Sn₄NiAu₃ (space group P-3m1) | MACE-MPA-0 (machine-learned potential) | ΔHf -0.20 eV atom⁻¹
MoWO₆ (space group Fm-3m) | PW91 | ΔHf -2.06 eV atom⁻¹
Ga₄InN₅ (space group R3m) | PET-OMat-S (machine-learned potential) | ΔHf -0.36 eV atom⁻¹
Zn₂HgMgTe₄ (space group Cm) | PET-OMat-S (machine-learned potential) | ΔHf -0.48 eV atom⁻¹
In2GaN2As (space group Imm2) | MACE-MPA-0 (machine-learned potential) | ΔHf -0.06 eV atom⁻¹
Co5Pd3 (space group Pm) | DFT (PBEsol) | ΔHf 0.07 eV atom⁻¹
Al₃NiRu₄NbTi (space group Amm2) | PET-OMat-S (machine-learned potential) | ΔHf -0.60 eV atom⁻¹
Pb₄C₃Ge (space group R3m) | PET-OMat-S (machine-learned potential) (remark: doubtful: it includes the strain energy of another functional's geometry) | ΔHf 1.22 eV atom⁻¹
PbSiGe₂ (space group Pm), P1-ordered, unlike-pair fraction 67% | r2SCAN meta-GGA | ΔHf 0.20 eV atom⁻¹
GaSn (space group Imm2) | SevenNet-0 (machine-learned potential) | ΔHf 0.03 eV atom⁻¹
NbV₂TiO₈ (space group Cmmm) | RPBE (remark: doubtful: it includes the strain energy of another functional's geometry) | ΔHf -2.43 eV atom⁻¹
CdSnAsBi (space group R3m) | DFT (PBEsol) (remark: doubtful: it includes the strain energy of another functional's geometry) | ΔHf 0.02 eV atom⁻¹